First-principles data

r²SCAN predicts that N8 Zr7(-212) surface in P-1, No. 2 (remark: on (−212), C next to Zr, H to N and Zr) has a CH₄ dissociation barrier relative to the adsorbed molecule at the r2SCAN level of 1.07 eV, an energy barrier for dissociating gaseous CH₄ on the surface (r²SCAN) of 0.91 eV and a r2SCAN transition-state energy for CH₄ dissociation of 0.91 eV.
r²SCAN predicts that the (010) surface of Y3Pt in Pnma (remark: on (010), next to Y) has a CH₄ dissociation barrier relative to the adsorbed molecule at the r2SCAN level of 0.66 eV, an energy barrier for dissociating gaseous CH₄ on the surface (r²SCAN) of 0.51 eV, a final-state energy for CH₄ dissociation onto adjacent sites (r2SCAN) of -1.31 eV and a r2SCAN transition-state energy for CH₄ dissociation of 0.51 eV.
r²SCAN predicts that the (010) surface of Y12Co5Al in Immm (remark: on (010), next to Y) has a CH₄ dissociation barrier relative to the adsorbed molecule at the r2SCAN level of 0.72 eV, an energy barrier for dissociating gaseous CH₄ on the surface (r²SCAN) of 0.59 eV and a r2SCAN transition-state energy for CH₄ dissociation of 0.59 eV.
r²SCAN gives Ca3 O13 Sr2 V3(0001) surface in P6₃/m, No. 176 (remark: on (0001), nearest to O) a CH₄ dissociation barrier relative to the adsorbed molecule at the r2SCAN level of 0.18 eV, a r2SCAN transition-state energy for CH₄ dissociation of 0.00 eV and a final-state energy for CH₄ dissociation onto adjacent sites (r2SCAN) of -0.62 eV.
r²SCAN predicts that Cu1 Ir2 La3(001) surface in Pnma, No. 62 (remark: on (001), C next to La, H to Ir and La) has a CH₄ dissociation barrier relative to the adsorbed molecule at the r2SCAN level of 0.98 eV, an energy barrier for dissociating gaseous CH₄ on the surface (r²SCAN) of 0.84 eV and a r2SCAN transition-state energy for CH₄ dissociation of 0.84 eV.
r²SCAN gives Bi8 Rh5(100) surface in C2/m, No. 12 (remark: on (100), next to Rh) a CH₄ dissociation barrier relative to the adsorbed molecule at the r2SCAN level of 0.72 eV, an energy barrier for dissociating gaseous CH₄ on the surface (r²SCAN) of 0.38 eV, a final-state energy for CH₄ dissociation onto adjacent sites (r2SCAN) of 0.22 eV and a r2SCAN transition-state energy for CH₄ dissociation of 0.38 eV.
r²SCAN gives the (113) surface of Ir3Pt19Cu2Si12 in P-42m (remark: on the IrPt3 side of (113), next to Ir) a CH₄ dissociation barrier relative to the adsorbed molecule at the r2SCAN level of 0.41 eV, an energy barrier for dissociating gaseous CH₄ on the surface (r²SCAN) of 0.27 eV, a final-state energy for CH₄ dissociation onto adjacent sites (r2SCAN) of -0.13 eV and a r2SCAN transition-state energy for CH₄ dissociation of 0.27 eV.
r²SCAN predicts that Ir1 Ru1 Y2(102) surface in P4/mmm, No. 123 (remark: on (102), C next to Ru and Y, H to Ru) has a CH₄ dissociation barrier relative to the adsorbed molecule at the r2SCAN level of 0.18 eV, an energy barrier for dissociating gaseous CH₄ on the surface (r²SCAN) of 0.05 eV and a r2SCAN transition-state energy for CH₄ dissociation of 0.05 eV.